Computed values

Compound & Symmetry & Case & Theory & Remark & Result \\
\hline
dissociation of adsorbed 1,3-cyclohexadiene into adsorbed cyclo[CH$_2$CHCHCHCHCH] and adsorbed H on Pt(111) & - & chd: 1,3-cyclohexadiene & r2SCAN+rVV10//rev-vdW-DF2 & the same calculation in rev-vdW-DF2 missed its lab check & activation barrier from the adsorbed reactant 0.60 eV; energy of the transition state relative to the gas-phase reactant -2.32 eV \\
Pca2₁ Hf$_{0.75}$Zr$_{0.25}$O$_2$ with 6.25% Ge on the cation sites & - & stress-free, one quasi-random Hf23Zr7Ge2O64 cell, single domain, axis 1 the long one and 3 along the polarization as counted from fluorite & PBEsol & not checked against measurements & elastic constant C44 82 GPa; elastic constant C55 66 GPa; elastic constant C66 109 GPa \\
hcp Co & P63/mmc & Pt migration by the vacancy mechanism, path: the lowest for long-range travel, on Co's site, paired with a vacancy of Co & PBEsol & a rival form or path lies close; the same calculation in RPBE missed its lab check & lowest principal value of the saddle's elastic dipole less the ground state's orientation average (positive if it expands the crystal) -6.0 eV; middle principal value of the saddle's elastic dipole less the ground state's orientation average (positive if it expands the crystal) -0.5 eV; highest principal value of the saddle's elastic dipole less the ground state's orientation average (positive if it expands the crystal) 9.0 eV \\
a-Ga-Zn-O (cation ratio Ga:Zn = 2:1) & - & O atom (bonded to 2 Ga and 1 Zn; 2.71 Å from the defect) at interstitial H (charge -1; as H on metal; nearest metals Ga at 1.5 Å, Ga at 2.6 Å, Ga at 2.8 Å, Ga at 3.1 Å and Zn at 3.1 Å) & LAK on r2SCAN geometries & such values missed their lab check; a learned potential made the glass; usually not the lowest form at this charge; includes a lasting rearrangement of the glass & quadrupole coupling C_Q of ¹⁷O 5.71 MHz \\
CHCHCCCHCHC(ads) → CCHCHCC(ads) + C$_2$H$_2$(ads) on Ir(100) & - & - & rev-vdW-DF2 & not checked against measurements & reaction energy (each species adsorbed separately) -0.05 eV \\
H-saturated Si(100)-(2×1) dimer surface, one H per dimer atom & - & reaction Si-H* + Ni(acac)2 → Si-Ni(acac)* + Hacac (ligand exchange on a hydrogen-ended surface), 1.18 nm² cell & r2SCAN+rVV10 & not checked against measurements; a structure isn't fully relaxed; crowded by its periodic images & activation barrier (from the adsorbed state) 1.14 eV; transition-state energy (relative to the separated reactants) 0.46 eV; reverse barrier (from the adsorbed products) 0.46 eV \\
a bilayer of GaSe-type Ga2SSe (S-Ga-Ga-Se from the bottom) on PtSe2 midway between AbC AccA and AbC BaaB stacking & - & sites lettered from the bottom, anions in capitals, strained to a common lattice & LDA & not checked against measurements & energy relative to AbC AccA stacking 18.32 meV per unit cell; interlayer spacing between the facing atomic planes 3.054 Å; electrostatic potential step (vacuum above minus below) 337.6 mV \\
Nb & Im$\bar{3}$m & self-supporting film (orientation (110), thickness 3.99 nm), 17 atomic layers, 300 K, current along [001] & RPBE on rescaled r2SCAN geometries & not checked against measurements; a lower magnetic state may have been missed & ballistic conductance per width (Fermi level shifted by -0.2 eV) 96.4 G₀/nm; ballistic conductance per width (Fermi level shifted by -0.1 eV) 94.1 G₀/nm; ballistic conductance per width (Fermi level shifted by +0.1 eV) 82.7 G₀/nm; ballistic conductance per width (Fermi level shifted by +0.2 eV) 76.1 G₀/nm \\
GaN (gallium nitride) & - & pair made of a Fe atom occupying a Ga lattice site and a P atom occupying a N lattice site (Fe$_{\mathrm{Ga}}$–P$_{\mathrm{N}}$), charge 0, spin 5/2, about C3v symmetry, nucleus: Ga with 4 N at 1.96 to 1.97 Å, 5.54 Å from the atom with the most spin & PBEsol on HSE06 geometries & - & quadrupole coupling eQVzz/h of ⁶⁹Ga 4.62 MHz; net spin on the atom (in its Voronoi cell) 0.005 electrons \\
gas-phase insertion SiH(N(CH3)2)3 + GeH2 → CH3N(CH3)Si(GeH3)(N(CH3)2)N(CH3)CH3 & - & - & transition-state theory with Eckart tunneling on ωB97M-V//ωB97X-D3(BJ) & this method missed its lab check on rates; overstated, as the saddle lies below the reactants; may be far slower at low pressure & log10 of the reaction probability per collision (100 °C, high-pressure limit) -1.1; log10 of the reaction probability per collision (200 °C, high-pressure limit) -2.0; log10 of the reaction probability per collision (300 °C, high-pressure limit) -2.6; log10 of the reaction probability per collision (400 °C, high-pressure limit) -2.9 \\
HfO2 & Pca21 & C on O's site, on the O site with 4 Hf neighbours at a mean 2.18 Å, net spin 1 μB at charge +5 and 0 μB at charge +4 & HISS + one-dimensional multiphonon theory with HSE06 coupling & it has rearranged away from the named sites; one charge is never the lowest (negative U); an unsure charge correction; a lower structure may be missing; the repulsion is overstated; such values missed their lab check badly, and real capture can be far faster & direct multiphonon capture cross-section at 300 K (hole capture at charge +4) 1.5e-21 cm² \\
beta-Ga$_2$O$_3$ & - & Br atom occupying an O lattice site (Br$_{\mathrm{O}}$), on the O site with 3 Ga neighbours at a mean 1.91 Å, net spin 1 μB at charge +2 and 0 μB at charge +1 & HISS & one charge is never the lowest (negative U); the host also self-traps holes; such values missed their lab check & vertical photoionization energy (hole release from charge +2) 2.26 eV \\
a C dangling bond (backed by three Si) near the interface of SiO2 on 4H-SiC(1-100) & - & 1.2 Å into the 4H-SiC from interface 2, total charge 0, reaction: C• + H2 → C-H + H & HSE06 + transition-state theory with a kT/h prefactor & one path at one site in one model; this method missed its lab check & log10 of the zero-point-corrected forward rate per second (at 125 °C) 3.4; log10 of the zero-point-corrected forward rate per second (at 400 °C) 7.5; log10 of the zero-point-corrected reverse rate per second (at 125 °C) 5.0; log10 of the zero-point-corrected reverse rate per second (at 400 °C) 8.5 \\
amorphous In-Ga oxide (In:Ga = 2:1) & - & O atom (bonded to 2 In and 1 Ga at 1.97 to 2.14 Å), defect-free, quenched sample 3 & LAK on r2SCAN geometries & such values missed their lab check; a learned potential made the glass & quadrupole coupling C_Q of ¹⁷O 3.81 MHz \\
intermediate in the aqueous cleavage of the Si-H bond of SiH(SiH3)(OH)-H (a cluster model of silicon) by HF & - & 3 further explicit waters, etchant at 1 mol/L, associative path; at this point: adduct & ωB97M-V/SMD//B3LYP-D4 & - & Si-H Wiberg bond order (bond to the leaving group) 0.90; intrinsic atomic orbital charge on the central Si 0.93 e; intrinsic atomic orbital charge on the leaving H -0.20 e; Si-F Wiberg bond order (new bond) 0.41 \\
InMe3 adsorbed on bare Ge(111), with adatoms and rest atoms (2×2) & - & coverage 0.60 per nm², reacted: split into InC2H6 (on Ge) and CH3 (on Ge), 1 In-C bond opened & ωB97M-V//r2SCAN+rVV10 & the same calculation in r2SCAN+rVV10 missed its lab check; other products may be lower & reactive adsorption energy from the gas (negative if exothermic) -2.35 eV \\
amorphous Al$_2$O$_3$ with 7.2 F/nm² & - & ligand transfer F* + Si(CH3)3(NMe2) → NMe2* + SiF(CH3)3, which hands NMe2 to a top Al atom (originally bonded to 2 O and 2 F), 1.11 nm² cell & RPBE//r2SCAN+rVV10 & not checked against measurements; one patch of a glass that a learned potential made; the surface is metastable, as it has a lower form & adsorption energy before reaction (negative if bound) -0.09 eV; reaction energy (from the separated reactants to the separated products) 0.09 eV; reaction energy (from the separated reactants to the adsorbed products, before desorption) 0.55 eV; desorption energy of the gaseous product -0.46 eV \\
a-In-Zn-O (cation ratio In:Zn = 1:1) & - & O atom (bonded to 1 In and 3 Zn; 3.05 Å from the defect) at interstitial H (charge -1; as H on metal; nearest metals Zn at 1.6 Å, In at 2.0 Å, In at 2.7 Å, Zn at 2.7 Å and Zn at 2.8 Å) & r²SCAN & such values missed their lab check; a learned potential made the glass; usually not the lowest form at this charge; includes a lasting rearrangement of the glass & quadrupole coupling C_Q of ¹⁷O -1.75 MHz; field-gradient asymmetry η 0.40 \\
rutile SnO$_2$ & P4$_2$/mnm & pair made of an In atom occupying a Sn lattice site and a Sb atom occupying a Sn lattice site (In$_{\mathrm{Sn}}$–Sb$_{\mathrm{Sn}}$), charge +1, spin 1/2, about Cs symmetry, nucleus: Sb with 6 O at 1.96 to 2.01 Å, part of the defect, 5.08 Å from the atom with the most spin & HSE06 & the isotropic part lacks core polarization & isotropic ¹²¹Sb hyperfine coupling a -0.15 MHz; axial ¹²¹Sb hyperfine coupling b (A∥ = a + 2b) 0.14 MHz \\
SiO$_2$(101) surface (α-cristobalite) bearing 4.9 OH/nm² as single silanols & - & reaction O-Fe(iPr-amd)* + H2O → O-Fe(OH)* + HiPr-amd (co-reactant's ligand exchange; following O-H* + Fe(iPr-amd)2 → O-Fe(iPr-amd)* + HiPr-amd; the grafted Fe is bonded to one O and one OH of the surface; iPr-amd = N,N'-diisopropylacetamidinato), 1.63 nm² cell & ωB97M-V//r2SCAN+rVV10 & r2SCAN+rVV10 missed its lab check on barriers; a higher saddle may lie on the way; a lower path may exist & activation barrier (from the adsorbed state) 0.60 eV; transition-state energy (relative to the separated reactants) -0.09 eV; reverse barrier (from the adsorbed products) 0.87 eV; overall barrier (largest rise from any state to a later one, desorption included) 1.77 eV \\
amorphous In-Ga-Zn oxide (In:Ga:Zn = 1:3:2) & - & O atom (bonded to 2 In and 1 Zn at 1.86 to 2.09 Å), defect-free, quenched sample 6 & r2SCAN with semicore states & such values missed their lab check; a learned potential made the glass & quadrupole coupling C_Q of ¹⁷O 4.25 MHz \\
Sc–O bond rupture upon HF$_2$⁻ attack on the Sc-silicate model compound Sc(OH)$_2$(H$_2$O)-OSi(OH)$_3$ in aqueous media & - & 3 further explicit waters, etchant at 1 mol/L, a path on which the metal first binds the new group & LC-ωPBE-D3(BJ)/SMD//B3LYP-D4 & this method missed its lab check; includes the metal's uptake of water; the metal may hold too few waters; forms with a further bridge, which can be much lower, were left out & Gibbs energy of the third intermediate relative to the separated reactants (with the bond whole and a new group other than water on the metal, 25 °C) -85.7 kJ/mol; Gibbs energy of the fourth transition state relative to the separated reactants (Sc-O breaks, 25 °C) -62.0 kJ/mol; Gibbs energy of the product complex relative to the separated reactants (25 °C) -87.4 kJ/mol \\
(0001) surface of ruthenium, initially bare, with 5.3 oxygen atoms added per square nanometer & - & recoil ejection of Ru from the surface, kick along the outward normal to the Ru atom, which has 9 Ru-Ru and 2 Ru-O bonds to the surface and lies 1.21 Å below the highest atom, 0.76 nm² cell at 0 K, one trajectory after a recoil of 11.19 eV & r2SCAN molecular dynamics & - & force pulling the Ru back (at 13.1 fs) 4.88 eV/Å; force pulling the Ru back (at 24.27 fs) 2.16 eV/Å; force pulling the Ru back (at 38.78 fs) 2.05 eV/Å; force pulling the Ru back (at 51.82 fs) 2.55 eV/Å; force pulling the Ru back (at 69.2 fs) 2.36 eV/Å; force pulling the Ru back (at 87.2 fs) 2.56 eV/Å \\
step in which adsorbed Al(CH$_3$)$_3$Cl and adsorbed NiCl react to give adsorbed Al(CH$_3$)$_2$Cl and adsorbed Ni(CH$_3$)Cl on Al-terminated Ni$_2$Al$_3$(10$\bar{1}$1) & - & - & RPBE//rev-vdW-DF2 & this method puts whole depositions too far uphill & reaction energy (each species adsorbed separately) -0.30 eV \\